First-principles data

crystal, symmetry, system, functional, isotropic part of the surface stress tensor (positive for tension) [N/m]
GdRh2, Fd-3m, "(100) surface, ending in half a plane of Gd over 2 Rh", r²SCAN, 1.7